Crystal; Symmetry; Case; Theory; Result
V6AuAl; Pm-3; (1 0 0) slab; DFT (r2SCAN); surface energy σ 2.33 J/m^2
Ti2InC MAX phase; -; (10-10) slab; DFT (r2SCAN); electron work function 4.06 eV